DFT results

DFT (r2SCAN) gives Na2ZrSiO5 [P4/nmm] a ΔHf of -2.94 eV/atom. HSEsol predicts that BaAg2S2 [I4/mmm] has a ΔHf of -1.02 eV/atom. DFT (r2SCAN) gives Rb2MgGe4 [F-43m] a total magnetic moment per atom of 0.00 μ_B/atom. r2SCAN+U gives TlFeF6 [P-31c] a total magnetic moment per atom of 0.00 μ_B/atom. r2SCAN+U gives Li2V3O7 [P1] a largest local moment of 0.80 μ_B, a saturation magnetization of 0.28 T and a magnetic energy difference ΔE = E_other − EFM (lowest-energy other order) of 1 meV per magnetic atom. hybrid DFT (HSE06) gives BaAl₂B₂O₇ [No. 31] a V/N of 11.0 A^3/atom. r2SCAN+rVV10 predicts that Cs₂ZnCl₂F₂ [No. 62] has a ΔHf of -2.42 eV/atom. r2SCAN+rVV10 predicts that Eu(OH)₂I [No. 11] has a ΔHf of -1.84 eV/atom. r2SCAN+rVV10 predicts that Cs₂AgHgF₆ [No. 139] has a largest local moment of 0.51 μ_B, a saturation magnetization of 0.00 T and a magnetic energy difference ΔE = E_other − EFM (lowest-energy other order) of -5 meV per magnetic atom. DFT (r2SCAN) gives Lu₂In₃ [No. 83] a ΔHf of -0.47 eV/atom. hybrid DFT (HSE06) gives Li5GaO4 [Pbca] a ΔHf of -2.00 eV/atom. DFT (PBE) gives α-tungsten diphosphide a total magnetic moment per atom of 0.00 μ_B/atom. r2SCAN+rVV10 gives BaSrMnO₃(OH) [No. 4] a largest local moment of 3.02 μ_B, a saturation magnetization of 0.00 T and a magnetic energy difference ΔE = E_other − EFM (lowest-energy other order) of -23 meV per magnetic atom. DFT (PBE) gives HfCu [Pm-3m] a ΔHf of -0.10 eV/atom. r2SCAN+rVV10 gives Cs₂AgBi [No. 63] a crystallographic density Dx of 5.93 g/cm³, an energy relative to the most stable decomposition products of 92 meV atom⁻¹, an E_coh of 2.15 eV/atom and an electronic DOS g(EF) of 0.08 per eV per atom. DFT (r2SCAN) predicts that CoPd₂Te₂ [No. 72] has a calculated energy band gap of 0.00 eV.